Computed values

Pd2CdZn6 (P-62m, no. 189) by MACE-MPA-0 (machine-learned potential) => shear modulus (Hill average) 17.64 GPa, Young's modulus (Hill average) 49.59 GPa, elastic constant C11 129.2 GPa, elastic constant C12 96.58 GPa, elastic constant C13 56.41 GPa, elastic constant C33 120.7 GPa